DFT results

PBE0 run on A-type Y2O3 [P-3m1] finished: calculated direct band gap = 6.930 eV; vs lab value: Y2O3 (Ia-3): band gap 5.6 eV (approximate value)